Calculated properties

compound & space group & case & method & lowest normal-mode frequency of a small supercell at 8% compression strain (center-of-mass translations omitted, negative for an unstable mode) [THz] & lowest normal-mode frequency of a small supercell at 10% compression strain (center-of-mass translations omitted, negative for an unstable mode) [THz] \\
\hline
cubic CdTe & #216 & compression ∥ [110], all other σij = 0 & r²SCAN & 0.78 & 0.69 \\